Formula; Symmetry; Case; Functional; Computed highest occupied to lowest unoccupied eigenvalue gap [eV]
In6AsSb5; No. 1; Cd on the In site (site 3 of 6), 1 in 18; BEEF-vdW; 0.000